Computed values

optB86b-vdW run on germanium monophosphide (GeP) (space group R-3m, #166) (remark: doubtful: it includes the strain energy of another functional's geometry) finished: formation enthalpy = 0.03 eV per atom [observed: GeP (C2/m): formation enthalpy = -21 kJ/mol (298.15 K)]
r2SCAN run on ordered Hf0.8Zr0.2S1.6Te0.4 (space group C2/m, #12), ultrathin sheet, 1L nanosheet (remark: doubtful: it includes the strain energy of another functional's geometry) finished: formation enthalpy = -1.64 eV per atom
r2SCAN run on ordered MgZr0.25Ti0.75O3 (space group P-1, #2) finished: formation enthalpy = -3.19 eV per atom
HSE06 run on Ir2Nb5Zr (space group P-4m2, #115) (remark: doubtful: it includes the strain energy of another functional's geometry) finished: formation enthalpy = -0.56 eV per atom
LDA run on CsZnInP2 (space group C2/m) (remark: doubtful: it includes the strain energy of another functional's geometry) finished: formation enthalpy = -0.33 eV per atom
PBEsol run on ordered Zr0.5Ti0.5Si2 (space group Pmma, #51) finished: formation enthalpy = -0.71 eV per atom
LDA run on Cs8Rb2KNaAs4 (space group Imm2) (remark: doubtful: it includes the strain energy of another functional's geometry) finished: formation enthalpy = -0.49 eV per atom
r2SCAN+SOC run on BiHgBaNa (space group F-43m, #216) (remark: doubtful: it includes the strain energy of another functional's geometry) finished: formation enthalpy = -0.75 eV per atom
optB88-vdW run on W3TaS2Se6 (space group P-6m2, #187) finished: formation enthalpy = -0.71 eV per atom
SG4 run on Cu6TaTi2 (space group P6/mmm, #191) (remark: doubtful: it includes the strain energy of another functional's geometry) finished: formation enthalpy = -0.07 eV per atom
HSE06 run on Ni4Fe3Mn3 (space group P4/mmm, #123) (remark: doubtful: it includes the strain energy of another functional's geometry) finished: formation enthalpy = 0.20 eV per atom
PET-OMat-S (machine-learned potential) run on ordered In0.5Al0.5S (space group P-1, #2) finished: formation enthalpy = -0.83 eV per atom